{"compound": "La2Mn2O7", "space_group": "Fd-3m", "method": "r²SCAN+rVV10", "m_e* [m_0]": 1.02}
{"compound": "AlInO3", "space_group": "No. 194", "system": "ε_biax = +1.5% in the (0001) plane", "method": "r²SCAN", "m_e* [m_0]": 0.29}